DFT results

crystal, space group, case, theory, result
Ta2Pd, Fmmm, "neutral Ta-on-Pd antisite, 27-atom cell, Ta-rich", DFT-r2SCAN, formation energy 1.03 eV
TaMoCo4Pt2 intermetallic, "Amm2, orthorhombic", "neutral platinum antisite on the tantalum site (Pt_Ta), 32-atom supercell", DFT-r2SCAN, average outward displacement of the defect's nearest neighbors -0.009 Å; displacement d_max of the most displaced host atom 0.056 Å
ordered In0.75Ga0.25As0.25P0.25Sb0.5, "Amm2, orthorhombic", -, PBE0, cell volume per atom 29.2 Å^3/atom
Hf3Ti2Se8Te2, Cm, "sheet, 1 layer", rev-vdW-DF2, "near-Fermi-level density of states (DOS, window half-width ≈ 0.2 eV) 0.247 states/eV per atom"